Computed values

With DFT (r2SCAN), we obtain for interstitial Be in HfNb2C2 (space group Immm) a binding energy of one added Be atom of -0.90 eV, a volume that one added Be atom takes up of 4.3 Å³ and a change of the cell's net moment with one Be atom added of 0.00 μB.
Calculations on a Be interstitial defect (Be_i) in Zr5NbC5 (space group C2/m, #12) with DFT (r2SCAN) yield a binding energy of one added Be atom of -1.26 eV, a volume that one added Be atom takes up of 6.3 Å³ and a change of the cell's net moment with one Be atom added of 0.00 μB.
Calculations on a Be interstitial defect (Be_i) in PbO2 (space group Pnma, #62) with DFT (r2SCAN) yield a binding energy of one added Be atom of 5.27 eV, a volume that one added Be atom takes up of 19.8 Å³ and a change of the cell's net moment with one Be atom added of 0.00 μB.
Calculations on interstitial Be in YHf3N4 (space group P63/mmc) with DFT (r2SCAN) (remark: with one N atom pushed out of its site, with the framework broken) yield a binding energy of one added Be atom of -4.35 eV.
Calculations on a Be interstitial defect (Be_i) in Zr6O2N (space group Pnnm, #58) with DFT (r2SCAN) yield a binding energy of one added Be atom of -1.38 eV, a volume that one added Be atom takes up of 10.1 Å³ and a change of the cell's net moment with one Be atom added of 0.00 μB.
Calculations on a Be interstitial defect (Be_i) in Hf3Zr2N4 (space group C2/m, #12) with DFT (r2SCAN) yield a binding energy of one added Be atom of -0.97 eV, a volume that one added Be atom takes up of 8.3 Å³ and a change of the cell's net moment with one Be atom added of 0.00 μB.
Calculations on a Be interstitial defect (Be_i) in HfAs2 (space group Pnma, #62) with DFT (r2SCAN) yield a binding energy of one added Be atom of -1.48 eV, a volume that one added Be atom takes up of 10.5 Å³ and a change of the cell's net moment with one Be atom added of 0.00 μB.
Calculations on a Be interstitial defect (Be_i) in HfTi4N4 (space group I4/m, #87) with DFT (r2SCAN) yield a binding energy of one added Be atom of -1.66 eV, a volume that one added Be atom takes up of 5.8 Å³ and a change of the cell's net moment with one Be atom added of 0.00 μB.
With DFT (r2SCAN), we obtain for interstitial Be in Co14Al (space group P42/mnm) a binding energy of one added Be atom of -1.11 eV, a volume that one added Be atom takes up of 9.5 Å³ and a change of the cell's net moment with one Be atom added of -1.37 μB.
With DFT (r2SCAN), we obtain for a Be interstitial defect (Be_i) in SiO2 (space group C2/m, #12) a binding energy of one added Be atom of -3.70 eV, a volume that one added Be atom takes up of -7.9 Å³ and a change of the cell's net moment with one Be atom added of 0.00 μB.
With DFT (r2SCAN), we obtain for a Be interstitial defect (Be_i) in Zr3RuO (space group Cmcm, #63) a binding energy of one added Be atom of -1.87 eV, a volume that one added Be atom takes up of 10.8 Å³ and a change of the cell's net moment with one Be atom added of 0.00 μB.
With DFT (r2SCAN), we obtain for interstitial Be in MnCo2 (space group P-3m1) a binding energy of one added Be atom of -1.87 eV, a volume that one added Be atom takes up of 12.0 Å³ and a change of the cell's net moment with one Be atom added of 0.07 μB.